Simulation summary

[ωB97X-D3(BJ)] gas-phase protolysis Ru(Me-amd)2(CO)2 + HI → Ru(Me-amd)I(CO)2 + HMe-amd, HMe-amd: N,N'-dimethylacetamidine, Me-amd: N,N'-dimethylacetamidinate: bond length r(Ru–N) (reactant 1, reacting bond) = 2.09 Å, Mayer bond index for the Ru-N bond that reacts in the first reactant = 1.02, q_Hirshfeld(Ru) in the first reactant = 0.42 e, H–I interatomic distance for the bond undergoing reaction in the second reactant = 1.61 Å, H-I Mayer BO (reacting bond, reactant 2) = 0.99